According to vdW-DF3-opt1, CaMgCu (No. 129) has a N(E) within ~0.4 eV of EF of 0.594 states/eV per atom.